Calculated properties

KRbSe2O8F2 in P1
functional: PBEsol
ρ<sub>calc</sub>: 3.153 g/cc
average nearest-neighbor distance: 1.753 Å
lattice parameter a: 5.542 Å
b-axis length: 6.008 Å
c-axis length: 7.671 Å
Rb–neighbour distance averaged over the 9 closest atoms: 3.009 Å

K<sub>10</sub>PdPtAg<sub>2</sub>O<sub>4</sub> in I4/mmm
functional: r²SCAN
ρ<sub>calc</sub>: 3.095 g/cc
average nearest-neighbor distance: 2.568 Å
lattice parameter a: 7.525 Å
c-axis length: 18.42 Å
Pt–neighbour distance averaged over the 2 closest atoms: 2.048 Å
Pd–neighbour distance averaged over the 2 closest atoms: 2.056 Å

ZnGa<sub>2</sub>S<sub>2</sub>TeSe in P1
functional: PBEsol
ρ<sub>calc</sub>: 4.767 g/cc
average nearest-neighbor distance: 2.379 Å
lattice parameter a: 5.491 Å
b-axis length: 5.535 Å
c-axis length: 6.566 Å
Te–neighbour distance averaged over the 3 closest atoms: 2.604 Å

Rb<sub>2</sub>K<sub>2</sub>Ag<sub>2</sub>AsP in Pm
functional: HSE06
ρ<sub>calc</sub>: 3.797 g/cc
average nearest-neighbor distance: 2.961 Å
P–neighbour distance averaged over the 2 closest atoms: 2.449 Å
As–neighbour distance averaged over the 2 closest atoms: 2.548 Å